DFT results

Compound  Functional  Remark  Result
substitutional As on the Te site in freestanding 2H-MoTe₂ monolayer  r2SCAN+rVV10  -  lowest-energy charge state for a mid-gap Fermi level -1 e
H adsorbed on free-standing single-layer 2H-MoS₂  r2SCAN+rVV10  -  lowest-energy charge state for a mid-gap Fermi level 1 e
Pt atom occupying the N lattice site of a freestanding h-BN single layer  rev-vdW-DF2  -  lowest-energy charge state for a mid-gap Fermi level 0.00 e
H_S in free-standing monolayer 1T-SnS₂  r2SCAN+rVV10  -  lowest-energy charge state for a mid-gap Fermi level 1 e
Se_Pt in free-standing monolayer 1T-PtSe₂  r2SCAN+rVV10  -  lowest-energy charge state for a mid-gap Fermi level 0.00 e
Ta on W's site beside O on Se's site in free-standing monolayer 2H-WSe2  rev-vdW-DF2  -  lowest-energy charge state for a mid-gap Fermi level -1 e
S replacing one Mo atom in an isolated Janus MoSSe monolayer of 2H type  dielectric-dependent range-separated hybrid r2SCAN  -  lowest-energy charge state for a mid-gap Fermi level 0.00 e; upper limit of the stable charge-state range 1 e; most negative stable charge state -1 e
Sn on Ge's site in free-standing monolayer GeSe (puckered)  r2SCAN+rVV10  -  lowest-energy charge state for a mid-gap Fermi level 0.00 e
WSi₂N₄ (monolayer, freestanding) with W in place of one inner N atom  HSE06  -  lowest-energy charge state for a mid-gap Fermi level 0.00 e; upper limit of the stable charge-state range 1 e; most negative stable charge state -1 e
Pd adsorbed on free-standing single-layer InSe  dielectric-dependent range-separated hybrid r2SCAN  a charge is only barely stable  lowest-energy charge state for a mid-gap Fermi level 0.00 e; upper limit of the stable charge-state range 1 e; most negative stable charge state -1 e
substitutional Mn on the S site in freestanding 2H-WS₂ monolayer  rev-vdW-DF2  -  lowest-energy charge state for a mid-gap Fermi level 0.00 e
H adatom on free-standing penta-PdSe₂ monolayer  rev-vdW-DF2  -  lowest-energy charge state for a mid-gap Fermi level 0.00 e